formula  space group  case  method  ionization energy [eV]
2H-tungsten telluride  P63/mmc, hexagonal  2D form, 3-layer-thick film  HSE06@PBE  4.68